Calculated properties

HISS gives a rhenium substitutional on hafnium (Re_Hf) in monoclinic hafnium dioxide (total spin moment of 3 μB in the 0 charge state and 2 μB in the -1 charge state) a generalized coordinate change ΔQ, charge states 0/-1 of 1.49 amu^½ Å and a largest shift in atomic position between the relaxed 0 and -1 charge states of 0.14 Å. DFT (r2SCAN) predicts that an iridium substitutional on silicon (Ir_Si) in β-trisilicon tetranitride (total spin moment of 0 μB in the -3 charge state and 1 μB in the -4 charge state) (remark: an unsure charge correction) has a generalized coordinate change ΔQ, charge states -3/-4 of 3.80 amu^½ Å and a largest shift in atomic position between the relaxed -3 and -4 charge states of 0.23 Å.